According to ωB97M-V//ωB97X-D3(BJ), the reaction TaCl₂Br₂⁺(g) → TaClBr₂(g) + Cl⁺(g) (remark: not checked against measurements; a ground state's spin is unsure) has a ΔE_diss(0 K) of 10.28 eV.
At the PW6B95-D3(BJ)//ωB97X-D3(BJ) level, the gas-phase reaction Hf(CH3)2Cp2 + SiH3OH → Hf(OSiH3)(CH3)2Cp + CpH (second reactant: a molecular model of a lone silanol, in its smallest model; surface modeled: silica) (remark: not checked against measurements; part of the path wasn't followed, so the barrier may be higher) shows an enthalpy of activation at 298 K (singlet pathway, from separated reactants) of 74.2 kJ/mol.
At the harmonic transition-state theory on optB88-vdW//rev-vdW-DF2 level, MoOF₂(ads) → MoF₂(ads) + O(ads) on the Mo(111) surface (remark: the same calculation in rev-vdW-DF2 missed its lab check on barriers) shows a log10 of the forward rate constant in s⁻¹ at 200 °C of 5.5, a log10 of the forward rate constant in s⁻¹ at 300 °C of 6.9, a log10 of the forward rate constant in s⁻¹ at 400 °C of 7.8 and a base-10 logarithm of the per-site reverse rate constant in s⁻¹ at 300 °C and unit coverages of 7.8.
According to collision-limit rate theory on ωB97M-V//ωB97X-D3(BJ), the protolytic cleavage of a ligand from AlCl₃ by (CH₃)₃CNH₂ yielding Al((CH₃)₃CNH)Cl₂ and HCl in the gas phase (remark: this method missed its lab check on rates; no saddle was found, and the real rate may be far lower; the pair may be trapped as a complex) has a log10 rate constant (upper bound, cm3 molecule-1 s-1, 100 °C, high-P limit) of -17.8, a log10 rate constant (upper bound, cm3 molecule-1 s-1, 200 °C, high-P limit) of -16.3, a log10 rate constant (upper bound, cm3 molecule-1 s-1, 300 °C, high-P limit) of -15.3 and a log10 rate constant (upper bound, cm3 molecule-1 s-1, 400 °C, high-P limit) of -14.6.
At the LAK on r²SCAN geometries level, an O atom (bonded to 1 In and 3 Zn; 2.82 Å from the defect) at interstitial H (charge -1; as H on metal; nearest metals Zn at 1.7 Å, Zn at 1.7 Å, In at 2.7 Å, In at 3.0 Å and Zn at 3.0 Å) in a-In-Zn-O (cation ratio In:Zn = 1:5) (remark: such values missed their lab check; a learned potential made the glass; usually not the lowest form at this charge) shows a ¹⁷O quadrupolar coupling constant C_Q of -2.00 MHz.
According to optB88-vdW//rev-vdW-DF2, SiHI3 adsorbed on Si-terminated ZrSi2(021) (axes c < a < b) (remark: the same calculation in rev-vdW-DF2 missed its lab check; some starts fell apart, so it may be short-lived) has a surface binding energy of the adsorbate, E_b (negative if bound) of -0.85 eV and a formation energy w.r.t. HI(g) + SiH₄(g) + H₂(g) of -2.91 eV.
According to r²SCAN+rVV10, a surface Si atom (bonded to 3 Co and 2 Si, and to C of the adsorbate; level with the adsorbate-free surface's top heavy atom) beside intact adsorbed W(CO)6 on adsorbate-free (111) surface of CoSi₂ with Si/Co/Si as its top three atomic layers (coverage 0.91 per nm²) (remark: partly dissociated, with a bond stretched by over 18%; at best metastable, as a reacted form is lower) has a smallest bonded Si–Co distance of 2.29 Å, a distance from Si to its farthest bonded Co neighbor of 2.42 Å, a min. Si-Si bond distance of 2.56 Å, a longest Si-Si bond distance of 2.57 Å and a Si–C bond length to the adsorbate of 1.97 Å.
According to DFT (r2SCAN), an O atom (bonded to 3 Ga; 2.70 Å from the defect) at an O vacancy holding two H (charge 0; as two H on metals; the missing O was bonded to 1 In and 2 Ga; nearest metals Ga at 2.1 Å, Ga at 2.4 Å, In at 2.5 Å, Ga at 2.9 Å and Ga at 3.3 Å) in amorphous multicomponent oxide with In, Ga and Zn cations in a mole ratio of 1:4:1 (remark: such values missed their lab check; a learned potential made the glass) has a ¹⁷O quadrupolar coupling constant C_Q of 5.65 MHz and a η (EFG) of 0.82.
At the r²SCAN+rVV10 level, H2 adsorbed on amorphous WO3 with 4.1 OH per nm² (a model of tungsten's native oxide), carrying the product of O-H* + MoO2Cl2 → O-MoO2Cl* + HCl (1.46 nm² cell) (remark: not checked against measurements; one patch of a glass that a learned potential made; the precursor's own reaction is doubtful) shows an adsorption energy of the intact molecule, negative when bound of -0.03 eV.
At the r²SCAN+rVV10 level, Ti_2 cluster on low-cristobalite SiO₂(101) with 4.9 single silanol groups per square nanometre (unreacted with the surface) (remark: this method missed its lab check; may include a change of the surface itself; an atom lies within the surface; rests on an intact structure that is metastable against reacting with the surface; the flat form isn't level) shows an energy of the heaped or upright form less the flat-lying form of 1.43 eV.
At the HSE06-D3(BJ)//r²SCAN+rVV10 level, the reaction O-H* + SiH(NMe2)3 → O-SiH(NMe2)2* + HNMe2 (first ligand exchange) on hydroxylated monoclinic ZrO2(-111), with 4.5 bridging OH per nm² (1.33 nm² cell) (remark: not checked against measurements) shows an energy of the separated products relative to the separated reactants of -0.90 eV, a reaction energy at the most stable site found, from separated reactants to separated products of -1.73 eV, an energy of the adsorbed products relative to the separated reactants, before desorption of -1.51 eV and an energy required to desorb the gaseous product of 0.61 eV.
At the hybrid DFT (HSE06) level, interstitial H near the interface of SiO2 on Si(110) (5.2 Å into the amorphous SiO2 from interface 2, bonded to 1 O at charge +1, bonded to 1 Si at charge -1) (remark: one site in one model; this method missed its lab check) shows a one third of the trace of the 1H hyperfine tensor A, atom with the most spin, charge state 0 of 1448.0 MHz.
At the RPBE ΔSCF on r²SCAN+rVV10 geometries level, a surface Ni atom (bonded to 4 Si, and to C and Mo of the adsorbate; 0.1 Å above the adsorbate-free surface's top heavy atom) beside intact adsorbed Mo(CO)6 on bare NiSi (010) substrate (Pnma axes, b < a, c) (coverage 0.89 per nm²) (remark: its lab check passed, but had no case like this; the thin slab distorts; the surface is metastable, as it has a lower form; at best metastable, as a reacted form is lower; a bond of the surface opens) shows an E_B(Ni 2p3/2) − E_B(substrate Ni 2p3/2) of -0.56 eV.
At the r²SCAN+rVV10 level, SiCl₂/C54-TiSi₂(001), clean surface (coverage 0.64 per nm², intact) (remark: the thin slab distorts; the surface is metastable, as it has a lower form; at best metastable, as a reacted form is lower in r2SCAN+rVV10) shows a net Bader charge of the adsorbate of -1.33 e and a Δφ upon adsorption of 0.20 eV.
At the LAK + Boltzmann transport with a constant mean free path level, fluorite-type NiSi₂ (r2SCAN structure) (remark: not checked against measurements) shows an orbital MR (B ⊥ I, Bλ = 100 T nm, three-axis average) of 1.1 %, an orbital MR (B ⊥ I, Bλ = 1000 T nm, three-axis average) of 35 %, an orbital Δρ/ρ (B ∥ I, three-axis average, Bℓ = 100 T nm) of 0.62 % and an orbital Δρ/ρ (B ∥ I, three-axis average, Bℓ = 1000 T nm) of 11 %.
According to ωB97M-V/C-PCM//B3LYP-D4, F⁻ attack on Si(OH)₃-C(SiH₃)₃ (a cluster representing SiC or SiCO) with Si–C cleavage in water (3 further explicit waters, etchant at 1 mol/L, associative path) (remark: this method missed its lab check) has a Gibbs free energy of the reactant complex relative to the separated reactants at 25 °C of -3.4 kJ/mol, an activation free energy from the separated reactants to the first transition state (Si–F bond formation) at 25 °C of 40.0 kJ/mol, a ΔG of the adduct intermediate with respect to the separate reactants at 25 °C of 30.4 kJ/mol, a Gibbs free energy of TS2 (Si–C bond cleavage with H transfer) relative to the separated reactants at 25 °C of 66.2 kJ/mol and a G_rel of the product complex (25 °C, reference: infinitely separated reactants) of -44.7 kJ/mol.
According to HSE06 (partly with r²SCAN force constants) + T-matrix and Boltzmann transport, the oxygen monovacancy (V_O) in wurtzite ZnO (P6₃mc, hexagonal) (charge +2, no free-carrier scattering, 1e20 defects/cm³) (remark: the same calculation in r2SCAN missed its lab check on dopants that give free carriers; the defect's scattering is probably a little low; a lower structure may have been missed; this charge state may not be the stable one) has an average rate of phonon scattering by defects at 1.5 THz of 7.2 ns⁻¹, an average rate of phonon scattering by defects at 2 THz of 39 ns⁻¹, an average rate of phonon scattering by defects at 3 THz of 110 ns⁻¹ and an average rate of phonon scattering by defects at 4 THz of 79 ns⁻¹.
At the hybrid DFT (HSE06) level, Ru on Hf's site in monoclinic HfO2 (P21/c) (charge 0, spin 1, about C1 symmetry, nucleus: O with 1 Ru at 1.92 Å and 2 Hf at 2.07 to 2.16 Å, 1.92 Å from the atom with the most spin) shows a ¹⁷O Fermi contact term of -3.84 MHz, a uniaxial hyperfine constant b of the oxygen-17 nucleus (A∥ = a + 2b) of -6.32 MHz, a ¹⁷O quadrupolar coupling constant C_Q of -4.62 MHz, a quadrupole asymmetry parameter of 0.40, a Voronoi atomic spin population ρ of 0.101 electrons and a PAW-sphere s spin population of the atom of 0.001 electrons.
According to LAK + defect scattering theory, off-center O on W's site in W (Im-3m) (remark: spin-orbit coupling would change it) has a Δρ_0/c in the dilute limit of 16.2 μΩ cm per at.%.
According to r²SCAN + T-matrix and Boltzmann transport, an Au-on-Ge substitution in zinc-blende Ge₀.₅Si₀.₅ (ordered model, charge -1, no free-carrier scattering, 1e20 defects/cm³) (remark: this method missed its lab check on dopants that give free carriers; rough, as its electronic state depends on the k-points; the real, disordered material conducts heat much less well; sensitive to a small gap between the defect's levels) has a κ_L reduction at 300 K of 79 % and an extra thermal resistivity at T = 300 K of 29 m K/kW.
According to r²SCAN+rVV10, layered hexagonal Al₀.₆₇Sc₀.₃₃N doped with 4.17 cat% B, held flat (stress-free, one quasi-random Al30Sc16B2N48 cell) has an average QTAIM atomic charge of Al of 2.51 e, an average QTAIM atomic charge of Sc of 1.88 e, an average QTAIM atomic charge of B of 2.19 e and an average QTAIM atomic charge of N of -2.29 e.
At the DFT (r2SCAN) level, polar orthorhombic (Pca21) Hf₀.₅Zr₀.₅O₂ with Lu on 12.5% of the cation sites and Nb on 12.5% of the cation sites (stress-free, one quasi-random Hf12Zr12Lu4Nb4O64 cell) shows a mean static relative permittivity at constant strain of 25.6, an ε_11^S (static, a = long axis) of 21.9, a b-axis static k value at fixed strain of 27.9 and an ε_c at fixed strain (static, polar axis) of 26.8.
At the B3LYP-D4/C-PCM with 12 explicit outer waters level, aqueous [Ca(OH)(H2O)6]⁺ (capped trigonal prismatic, singlet) shows an average Ca–OH bond length of 2.348 Å, an average calcium–water bond length of 2.480 Å, an avg. no. of H-bonds donated to outer H₂O of 11.5 and a ⟨n_HB⟩ accepted from outer-shell waters of 5.5.
According to RPBE//rev-vdW-DF2, the conversion of Pt(CH₃)₂(CO)₂* + H* into Pt(CH₃)(CO)₂* + CH₄* on the Si-terminated PtSi(011) slab (bulk cell with b < a < c) has an E_a relative to separately adsorbed reactants of 1.26 eV.
According to ωB97M-V/SMD//B3LYP-D4, Si–Si bond cleavage by HF in water at the (100)-like SiHF-Si edge site of the H-terminated Si10 cage cluster (3 further explicit waters, etchant at 1 mol/L, associative path) (remark: this method missed its lab check; B3LYP-D4 and ωB97M-V disagree, so the saddle may be misplaced) has a gas-phase electronic energy component of the Gibbs free energy of activation at 25 °C of 107.9 kJ/mol, an implicit solvation term in ΔG‡ (25 °C) of -92.4 kJ/mol, a ZPE correction to the activation free energy at 25 °C of 5.9 kJ/mol, a thermal enthalpy component of the free energy barrier at 25 °C of 1.8 kJ/mol and an entropic component of the activation free energy (−TΔS, 25 °C) of 48.5 kJ/mol.
At the r²SCAN+rVV10 level, Co adsorbed on free-standing single-layer 2H-MoTe₂ (remark: the same atoms are lower as another defect; such values missed their lab check) shows a trap level E_t − E_v (0/1+) of 0.53 eV, a trap depth E_c − E_t (0/1+) of 0.65 eV, a charge-state transition energy E(+1/0) on the absolute vacuum scale of -4.55 eV, a trap level E_t − E_v (1−/0) of 1.28 eV, a trap depth E_c − E_t (1−/0) of -0.11 eV and a charge-state transition energy E(0/-1) on the absolute vacuum scale of -3.80 eV.
At the ωB97M-V/C-PCM//B3LYP-D4 level, Si–O bond rupture in the Si(NH₂)₃-OSiH₃ cluster model of silicon oxynitride on reaction with H2O in aqueous medium (3 further explicit waters, in pure water, an alternative to the lowest path found, associative path) (remark: this method missed its lab check) shows a Gibbs energy of activation at 25 °C taken as the largest increase from the reactants or any preceding minimum of 80.9 kJ/mol.
At the HSE06 on r²SCAN geometries level, the (110) antiphase boundary in GaAs (F-43m, cubic) (after sliding sideways from the ideal structure, under 2% compressive biaxial strain in the plane) (remark: not checked against measurements) shows a planar fault energy of 528 mJ/m².
According to hybrid DFT (HSE06), free-standing pentagonal PdSe₂ ML with Te on one Se site (remark: a hybrid suits the metal reservoir poorly; a lower bound, as the guest's own compounds aren't counted; not checked against measurements) has a neutral defect formation energy under Se-rich conditions, with μ_Te referenced to solid Te of 0.09 eV and a neutral defect formation energy under Pd-rich conditions, with μ_Te referenced to solid Te of -0.57 eV.
According to r²SCAN + Boltzmann transport with a constant mean free path, Pd₅TlAs (P4/mmm, tetragonal) (r2SCAN structure) (remark: not checked against measurements) has an orbital MR (B ⊥ I, Bλ = 100 T nm, three-axis average) of 1.6 %, an orbital MR (B ⊥ I, Bλ = 1000 T nm, three-axis average) of 46 %, an orbital Δρ/ρ (B ∥ I, three-axis average, Bℓ = 100 T nm) of 0.35 % and an orbital Δρ/ρ (B ∥ I, three-axis average, Bℓ = 1000 T nm) of 9.9 %.
According to LAK on r²SCAN geometries, a Ga atom (bonded to 4 O; 3.71 Å from the defect) at interstitial H (charge +1; as a hydroxyl; nearest metals In at 2.5 Å, In at 2.7 Å, In at 2.7 Å, Ga at 2.7 Å and Ga at 2.8 Å) in amorphous-phase InGaZnO₄ (remark: such values missed their lab check; a learned potential made the glass) has a ⁷¹Ga NMR quadrupolar coupling parameter C_Q of 17.0 MHz.
At the DFT (r2SCAN) level, hydrogen interstitial (H_i) in a-In-Ga-Zn-O with In:Ga:Zn = 2:1:1 (charge +1, as a hydroxyl whose O is bonded to Ga at 1.88 Å, Ga at 1.92 Å, with the next O 2.0 Å from H) (remark: a learned potential made the glass; this method's wavenumbers just missed their lab check) shows an ω(O-H), harmonic stretch of 3425 cm^-1, an O-H bond length of 0.981 Å and a H Bader charge of 0.63 e.